First-principles data

| Compound | Case | Functional | Remark | Result |
|---|---|---|---|---|
| gas-phase ion-pair formation e⁻ + SiCl2(OtBu) → SiCl2⁻ + OtBu⁺ (rearranged) + e⁻ | - | CCSD(T)//ωB97X-D3(BJ) | not checked against measurements | 0 K thermochemical limit for the reaction 7.93 eV |
| Be_B-doped cubic BN (F-43m) at 1.56% B-site occupancy (1.3×10^21 cm^-3) | periodic array of neutral dopants, at the undoped r2SCAN lattice, no spin-orbit coupling | HSE06 on r²SCAN geometries | this method missed its lab check | computed Eg(doped) − Eg(undoped), taken between host-like band edges -0.092 eV |
| In-substituted perovskite BaZrO3 (1 In_Zr + 1 H_i per 8 f.u.) | lowest arrangement found, stress-free, space group Pm | r²SCAN+rVV10 | not checked against measurements | computed Eg 3.69 eV |
| the reaction CH2CHNH2* → CHCHNH2* + H* on Ni/Si-terminated NiSi(010) (axes b < a < c) | - | harmonic transition-state theory on RPBE//rev-vdW-DF2 | - | log10(k1/s⁻¹), forward step, T = 200 °C -1.9; log10(k1/s⁻¹), forward step, T = 300 °C 0.8; log10(k1/s⁻¹), forward step, T = 400 °C 2.7; 300 °C reverse rate constant per site at unit coverages, log10(k/s⁻¹) 5.0; log10 of the reaction probability per incident gas molecule at 300 °C -7.1 |
| α-aluminium oxide | F(O)–Zr(Al) complex, charge -1, spin 1/2, about C1 symmetry, nucleus: Al with 5 O at 1.81 to 2.06 Å, 2.67 Å from the atom with the most spin | PBEsol on HSE06 geometries | - | aluminum-27 nuclear quadrupole coupling eQV_zz/h -9.72 MHz; N↑ − N↓ in the atom's Voronoi cell 0.082 electrons |
| amorphous Ga-Zn oxide (Ga:Zn = 1:5) | Zn atom (bonded to 4 O; 3.98 Å from the defect) at an O vacancy (charge +2; the missing O was bonded to 4 Zn; nearest metals Zn at 2.1 Å, Zn at 2.4 Å, Zn at 2.6 Å, Zn at 3.0 Å and Ga at 3.2 Å) | r²SCAN | not checked against measurements; a learned potential made the glass; includes a lasting rearrangement of the glass; without the cell's charged background, about 0.2 eV higher per unit of positive charge; with the core hole its sign may differ | initial-state Zn 1s core-level shift (CLS) from the mean Zn binding energy in the defect-free film 0.14 eV; Zn 1s BE shift (initial state only, same atom, defective minus pristine) -0.01 eV |
| SiO2 on the polar faces of GaN | Si atom (bonded to 3 O at 1.62 to 1.64 Å and 1 Si at 2.39 Å; 1.7 Å from the defect's centre; 4.3 Å into the amorphous SiO2 from the interface at the N face (000-1) of GaN) at an O vacancy (charge 0; 2.7 Å into the amorphous SiO2 from the interface at the N face (000-1) of GaN) in a stack | HSE06 ΔSCF | atoms' shifts narrowly missed their lab check; one small model of the interface; the frozen core made Si's shifts 12% too large in test molecules | defect-induced shift in the Si 2p binding energy of the same atom -0.60 eV |
| gas-phase oxidative addition Rh(MeCp) + CH3OH → RhH(CH3O)(MeCp) | - | transition-state theory with Eckart tunneling on ωB97M-V//ωB97X-D3(BJ) | this method missed its lab check on rates; needs a change of spin, so may be far slower; another path, which needs no crossing of spins, may set the rate; may be far slower at low pressure | log10 k (k in cm³ molecule⁻¹ s⁻¹, 100 °C, singlet path, high-pressure limit) -17.4; log10 k (k in cm³ molecule⁻¹ s⁻¹, 200 °C, singlet path, high-pressure limit) -17.0; log10 k (k in cm³ molecule⁻¹ s⁻¹, 300 °C, singlet path, high-pressure limit) -16.7; log10 k (k in cm³ molecule⁻¹ s⁻¹, 400 °C, singlet path, high-pressure limit) -16.5 |
| a-InZnO (In:Zn = 1:2) | Zn atom (bonded to 5 O; 3.66 Å from the defect) at an O vacancy holding two H (charge 0; as two H on metals; the missing O was bonded to 2 In and 1 Zn; nearest metals Zn at 1.8 Å, In at 1.9 Å, In at 2.4 Å, In at 3.1 Å and Zn at 3.6 Å) | r²SCAN | such values missed their lab check; a learned potential made the glass | ⁶⁷Zn quadrupolar coupling constant C_Q -28.7 MHz; asymmetry ηQ of the quadrupole coupling tensor 0.86 |
| the reaction Al(C2H5)Cl* → AlCl* + C2H5* on Al/Cu-terminated η2-CuAl(001) (axes b < c < a) | - | harmonic transition-state theory on RPBE//rev-vdW-DF2 | - | log10(k1/s⁻¹), forward step, T = 200 °C 5.6; log10(k1/s⁻¹), forward step, T = 300 °C 6.8; log10(k1/s⁻¹), forward step, T = 400 °C 7.6; 300 °C reverse rate constant per site at unit coverages, log10(k/s⁻¹) 8.3 |
| bare CoSi2(111), ending in a Si-Co-Si trilayer | ordered monolayer of the phosphonic acid C6H7O3P (R-PO(OH)2 → RPO3H* + ½ H2, R = phenyl) | BEEF-vdW on rev-vdW-DF2 geometries | not checked against measurements; a small difference, which magnifies errors; at one density or more, a proton has passed between the heads, so the equation gives their average form; at one density or more, includes a rearrangement of the surface | differential reaction energy per molecule from 3.28 to 4.10 molecules/nm² (negative = favorable) -2.0 eV |
| fluorinated (10-10)-oriented wurtzite ZnO, fluorine areal density 11.9×10¹⁴ cm⁻² | ligand transfer F* + ZrCl4 → Cl* + ZrFCl3, which hands Cl to a top Zn atom (originally bonded to 4 F and 1 O), 1.34 nm² cell | r²SCAN+rVV10 | this method missed its lab check on barriers; a higher saddle may lie on the way; the surface is metastable, as it has a lower form | TS energy relative to separated reactants -1.92 eV; reverse barrier height referenced to the adsorbed products 0.56 eV |